First-principles data

| crystal | space group | method | computed smallest direct gap [eV] | measured |
|---|---|---|---|---|
| beta-Si3N4 | P63/m | DFT-PBEsol | 4.323 | Si3N4 (c (cubic), Fd-3m): band gap = 4.8 eV |
| MgZnSSe | Pmm2 | DFT-PBE | 1.969 | - |
| LiSbSe2 | R-3m | DFT-PBE | 0.649 | - |
| InScN2 | R3m | WC | 1.394 | - |